According to DFT (r2SCAN), the copper oxide Cu3O2 in R-3m, rhombohedral has a bulk modulus K of 56 GPa.
According to DFT (r2SCAN), the gadolinium telluride Gd3Te4 in I-43d, cubic has an atomic volume of 29.8 Å³/atom.
According to DD-r2SCANH with spin-orbit coupling, the magnesium zinc sulfide MgZn2S3 in Cmc21, orthorhombic has a calculated band-gap energy of 4.59 eV.
At the DFT (r2SCAN) level, the (131) surface of Nb5B6 in Cmmm shows a H adsorption energy (r2SCAN) of -0.66 eV.
At the DFT (r2SCAN) level, the (101) facet of barium gallium selenide Ba5Ga4Se10 in Cmme, orthorhombic shows an ionization energy of 4.77 eV.
At the DFT (r2SCAN) level, the Ce-Ni-Al compound CeNiAl in P-62m, hexagonal shows an atomic volume of 18.3 Å³/atom.
At the DFT (r2SCAN) level, anti-K2NiF4-type Ca4As2O shows a shear modulus G of 46 GPa and a Young's modulus of 111 GPa.
According to DFT (r2SCAN), the Ti-Pd-Al compound Ti3PdAl4 in P4/mmm, tetragonal has a spin polarization of the current (negative for minority spin) of 0.00 %, a smallest principal value of the plasma frequency tensor of 3.70 eV, a maximum plasma frequency over all directions of 4.04 eV, a resistivity × mean free path (ρλ) of 13.2 10⁻¹⁶ Ω m², a (ρλ)_min (best transport axis) of 12.0 10⁻¹⁶ Ω m² and a (ρλ)_max (worst axis) of 16.2 10⁻¹⁶ Ω m².